Calculated properties

Task: estimate the HSEsol result for Sb substituting for P in rock-salt InP in Fm-3m (1 in 16).
Answer: density of states within about 0.4 eV of the Fermi energy 0.392 states/eV per atom

Q: What does DFT (LDA) give for a neutral Pb vacancy defect (next to 6 Te) in CdPb4STe4 in C2/m (cell size N_atoms = 30)?
A: The largest local spin magnetic moment μ_spin is 0.001 μ_B.

Task: estimate the DFT-PBEsol result for PtCa2P (010) in Amm2 (t_film = 8.6 Å).
Answer: density of states within about 0.2 eV of the Fermi energy 0.532 states/eV per atom

Q: What does optB88-vdW give for Sn4Pt3IrMn4 in P-43m?
A: The theoretical electronic band gap is 0.00 eV.

Task: estimate the DFT (LDA) result for In at the Si position in Cu2MgSiS2Se2 in Fmm2 (1 of 4 replaced) (remark: doubtful: it includes the strain energy of another functional's geometry).
Answer: ΔE_sub 0.63 eV

Q: What does PET-OMat-S (machine-learned potential) give for Zn6HfSc5 in Cmmm?
A: The shear modulus (VRH average) is 39.42 GPa, the Hill-averaged Young's modulus is 101.5 GPa, the VRH Poisson's ratio is 0.287, the longitudinal wave velocity of the polycrystalline aggregate is 4.734 km/s, the transverse sound velocity vt of the polycrystalline aggregate is 2.586 km/s and the Debye temperature derived from elastic moduli is 323.6 K.

Task: estimate the DFT-HSE06 result for In2Cs2As2O (110) in C2/m (t_film = 12.1 Å).
Answer: specific surface energy 0.38 J/m²

Task: estimate the DFT-r2SCAN result for Ni2CoFe2 (10-11) in R-3m (t_film = 4.3 Å).
Answer: mean nearest-neighbour distance 2.320 Å, film thickness measured between the outermost atomic centers 2.856 Å and shortest interatomic distance 2.300 Å